Within PBEsol+DMFT, Co3Ni5 [P4/mmm, tetragonal] (constrained to the Co3Cu5 lattice) is found to have a largest lasting moment of a d shell in the paramagnet of 1.203 μB, a largest instantaneous moment of a d shell of 1.737 μB and a mass enhancement of the quasiparticles of 2.725.

Within PBEsol+DMFT, SrCuS2 [Cmcm, orthorhombic] is found to have a largest lasting moment of a d shell in the paramagnet of 0.000 μB, a largest instantaneous moment of a d shell of 0.480 μB and a mass enhancement of the quasiparticles of 1.011.

Within PBEsol+DMFT, gamma-Nb4N3 [I4/mmm] (+1.5% uniaxial strain along [110]) is found to have a largest lasting moment of a d shell in the paramagnet of 0.090 μB, a largest instantaneous moment of a d shell of 1.631 μB and a mass enhancement of the quasiparticles of 1.103.

Within PBEsol+DMFT, BaLaFeTaO6 [I-4, tetragonal] (uniaxial strain ε = -2.4% along [100]) is found to have a largest lasting moment of a d shell in the paramagnet of 3.807 μB and a largest instantaneous moment of a d shell of 3.837 μB.

Within PBEsol+DMFT, FePd3 [I4/mmm] is found to have a largest lasting moment of a d shell in the paramagnet of 2.969 μB and a largest instantaneous moment of a d shell of 3.079 μB.

Within PBEsol+DMFT, CoIr6Al [P4/mmm] (on the lattice of CoCu6Al) is found to have a largest lasting moment of a d shell in the paramagnet of 0.213 μB, a largest instantaneous moment of a d shell of 1.428 μB and a mass enhancement of the quasiparticles of 1.138.

Within PBEsol+DMFT, Hf2Ir2Co2GaAl [P-4m2, tetragonal] (biaxially strained by -0.8% in the (001) plane) is found to have a largest lasting moment of a d shell in the paramagnet of 0.679 μB, a largest instantaneous moment of a d shell of 1.504 μB and a mass enhancement of the quasiparticles of 2.156.

HfNi2Al5 [I4/mmm, tetragonal] was studied in PBEsol+DMFT, where its largest lasting moment of a d shell in the paramagnet equals 0.034 μB, its largest instantaneous moment of a d shell equals 0.922 μB and its mass enhancement of the quasiparticles equals 1.075.

RuPtAl2 [P4/mmm] (P4/mmm order with 67% unlike pairs) was studied in PBEsol+DMFT, where its largest lasting moment of a d shell in the paramagnet equals 0.032 μB, its largest instantaneous moment of a d shell equals 1.362 μB and its mass enhancement of the quasiparticles equals 1.064.

CuIF6 [P3m1, trigonal] was studied in PBEsol+DMFT, where its largest lasting moment of a d shell in the paramagnet equals 0.956 μB and its largest instantaneous moment of a d shell equals 0.995 μB.

Ti2AgAl3 [P6_3/mmc, hexagonal] was studied in PBEsol+DMFT, where its largest lasting moment of a d shell in the paramagnet equals 0.417 μB, its largest instantaneous moment of a d shell equals 1.702 μB and its mass enhancement of the quasiparticles equals 1.344.

Fe5B2Si [I4/mcm] (at 3 GPa) was studied in PBEsol+DMFT, where its largest lasting moment of a d shell in the paramagnet equals 0.884 μB, its largest instantaneous moment of a d shell equals 1.912 μB and its mass enhancement of the quasiparticles equals 2.193.

Within PBEsol+DMFT, MnPt4CoNi3 [Imm2, orthorhombic] (biaxially strained by +3% in the (001) plane) is found to have a largest lasting moment of a d shell in the paramagnet of 3.696 μB and a largest instantaneous moment of a d shell of 3.843 μB.

Within PBEsol+DMFT, Hf4Ru5Zn [P4/mmm, tetragonal] (under 5 GPa) is found to have a largest lasting moment of a d shell in the paramagnet of 0.079 μB, a largest instantaneous moment of a d shell of 1.448 μB and a mass enhancement of the quasiparticles of 1.096.

CoPt2Zn [P4mm, tetragonal] (constrained to the CoNi2Zn lattice) was studied in PBEsol+DMFT, where its largest lasting moment of a d shell in the paramagnet equals 0.551 μB, its largest instantaneous moment of a d shell equals 1.438 μB and its mass enhancement of the quasiparticles equals 1.533.

Within PBEsol+DMFT, Mg2Ni2Al [Immm, orthorhombic] (shear strain of +6.75% between the [001] and [100] directions) is found to have a largest lasting moment of a d shell in the paramagnet of 0.036 μB, a largest instantaneous moment of a d shell of 0.892 μB and a mass enhancement of the quasiparticles of 1.129.

BaRhIrSn2 [P4/nmm, tetragonal] was studied in PBEsol+DMFT, where its largest lasting moment of a d shell in the paramagnet equals 0.120 μB, its largest instantaneous moment of a d shell equals 1.117 μB and its mass enhancement of the quasiparticles equals 1.071.

Within PBEsol+DMFT, Ti3Al [Pm-3n] (on the lattice of V3Al) is found to have a largest lasting moment of a d shell in the paramagnet of 0.222 μB, a largest instantaneous moment of a d shell of 1.673 μB and a mass enhancement of the quasiparticles of 1.243.

Within PBEsol+DMFT, CoPt2Pd3 [R32, rhombohedral] is found to have a largest lasting moment of a d shell in the paramagnet of 1.723 μB, a largest instantaneous moment of a d shell of 1.966 μB and a mass enhancement of the quasiparticles of 2.087.

Within PBEsol+DMFT, Fe3PtPd2Ni2 [Amm2, orthorhombic] (biaxially strained by -0.5% in the (010) plane) is found to have a largest lasting moment of a d shell in the paramagnet of 2.730 μB and a largest instantaneous moment of a d shell of 2.895 μB.

Within PBEsol+DMFT, Fe6O [P-31m] is found to have a largest lasting moment of a d shell in the paramagnet of 2.228 μB and a largest instantaneous moment of a d shell of 2.627 μB.

B2 CoGa (under 15 GPa) was studied in PBEsol+DMFT, where its largest lasting moment of a d shell in the paramagnet equals 0.168 μB, its largest instantaneous moment of a d shell equals 1.339 μB and its mass enhancement of the quasiparticles equals 1.415.

CrCo2 [Cm] was studied in PBEsol+DMFT, where its largest lasting moment of a d shell in the paramagnet equals 0.302 μB, its largest instantaneous moment of a d shell equals 2.041 μB and its mass enhancement of the quasiparticles equals 1.518.

Within PBEsol+DMFT, Y3TiAl2O9 [P-3m1] (on the lattice of La3TiAl2O9) is found to have a largest lasting moment of a d shell in the paramagnet of 0.899 μB and a largest instantaneous moment of a d shell of 1.369 μB.

RhPd4Zn5 [P4/mmm, tetragonal] (+3% uniaxial deformation along [001], cell otherwise fixed) was studied in PBEsol+DMFT, where its largest lasting moment of a d shell in the paramagnet equals 0.011 μB, its largest instantaneous moment of a d shell equals 0.996 μB and its mass enhancement of the quasiparticles equals 1.018.

BaMgNi5P2 [P4/mmm, tetragonal] was studied in PBEsol+DMFT, where its largest lasting moment of a d shell in the paramagnet equals 0.103 μB, its largest instantaneous moment of a d shell equals 0.972 μB and its mass enhancement of the quasiparticles equals 1.371.

Within PBEsol+DMFT, Cs2NaVI6 [P-3m1, trigonal] (shear strain of +3% between the [1-100] and [0001] directions) is found to have a largest lasting moment of a d shell in the paramagnet of 2.176 μB and a largest instantaneous moment of a d shell of 2.430 μB.

Within PBEsol+DMFT, Lu3Co2Zn [P4/mmm, tetragonal] is found to have a largest lasting moment of a d shell in the paramagnet of 0.304 μB, a largest instantaneous moment of a d shell of 1.457 μB and a mass enhancement of the quasiparticles of 1.556.

Ti2NbSiGe5 [C2, monoclinic] (under 8 GPa) was studied in PBEsol+DMFT, where its largest lasting moment of a d shell in the paramagnet equals 0.094 μB, its largest instantaneous moment of a d shell equals 1.719 μB and its mass enhancement of the quasiparticles equals 1.091.

Within PBEsol+DMFT, MgHfCo2 [Fm-3m, cubic] is found to have a largest lasting moment of a d shell in the paramagnet of 0.104 μB, a largest instantaneous moment of a d shell of 1.370 μB and a mass enhancement of the quasiparticles of 1.316.

Within PBEsol+DMFT, CsRbZnFeH6 [P3m1, trigonal] is found to have a largest lasting moment of a d shell in the paramagnet of 0.058 μB and a largest instantaneous moment of a d shell of 1.302 μB.

ZrNbW4Cr2N4 [I4mm, tetragonal] was studied in PBEsol+DMFT, where its largest lasting moment of a d shell in the paramagnet equals 0.092 μB, its largest instantaneous moment of a d shell equals 1.808 μB and its mass enhancement of the quasiparticles equals 1.056.